GaIr$_{4}$Zr in F$\bar{4}$3m by PBE → N(E) within ~0.2 eV of E$_{F}$ 0.943 states/eV per atom
W2Mo in Fmmm by r2SCAN → N(E) within ~0.2 eV of E$_{F}$ 0.459 states/eV per atom, Fermi-surface average of v$_{F}$ 7.774 10⁵ m/s
PdTeSe in P3m1 by LDA → N(E) within ~0.2 eV of E$_{F}$ 0.462 states/eV per atom
NbHf$_{2}$VC$_{4}$ in Pmmm, (001) in-plane biaxial strain of -3% by LDA → N(E) within ~0.2 eV of E$_{F}$ 0.360 states/eV per atom
Sn2Si2CGe3 in R3m by PBE → N(E) within ~0.2 eV of E$_{F}$ 0.095 states/eV per atom
Cd$_{2}$SbI in R$\bar{3}$m by BLYP → N(E) within ~0.2 eV of E$_{F}$ 0.317 states/eV per atom, Fermi-surface average of v$_{F}$ 6.714 10⁵ m/s
Ag3Sb in Pmm2, +2% uniaxial strain along [001] by r2SCAN → N(E) within ~0.2 eV of E$_{F}$ 0.277 states/eV per atom, Fermi-surface average of v$_{F}$ 9.359 10⁵ m/s, axial stress under uniaxial loading (tensile positive) 0.776 GPa
NbTa in Pm$\bar{3}$m by PBEsol → N(E) within ~0.2 eV of E$_{F}$ 1.497 states/eV per atom, Fermi-surface average of v$_{F}$ 5.279 10⁵ m/s
Al$_{2}$RuNi in P4/mmm by LDA → N(E) within ~0.2 eV of E$_{F}$ 0.338 states/eV per atom, Fermi-surface average of v$_{F}$ 5.474 10⁵ m/s
Rh$_{5}$Y in P6/mmm by LDA → N(E) within ~0.2 eV of E$_{F}$ 1.246 states/eV per atom
ReNbSi$_{4}$ in C2/m, (001) in-plane biaxial strain of +0.8% by PBE → N(E) within ~0.2 eV of E$_{F}$ 0.197 states/eV per atom, energy difference ΔE with respect to the unstrained lattice 2.368 meV atom⁻¹, avg. in-plane stress (+ = tension) 3.494 GPa
InAu in Pm$\bar{3}$m by r²SCAN+rVV10 → N(E) within ~0.2 eV of E$_{F}$ 0.415 states/eV per atom, energy difference ΔE with respect to the P4/mmm phase 38.77 meV atom⁻¹